SevenNet-l3i5 (machine-learned potential) run on Pt₂Cu₃Zn₃ [Pmmm, no. 47], V_Zn⁰ center (site 2 of 3), 32-atom cell, from the pure elements finished: E_f = 1.23 eV
PET-MAD-S 1.6+D3(BJ) (machine-learned potential) run on MgSn₃Zn₂O₆ [Pmm2, no. 25], Snᵢ⁰ center, 24-atom cell, from the pure elements finished: E_f = 3.20 eV
DFT (r2SCAN) run on Ti4WAl2C3 [R3m], neutral Al-on-W antisite, 40-atom cell, from the pure elements finished: E_f = 1.03 eV
PET-OMat-S (machine-learned potential) run on SnGe7Se7Te [Pmm2], neutral Sn-on-Ge antisite (site 4 of 5), 32-atom cell, from the pure elements finished: E_f = -0.20 eV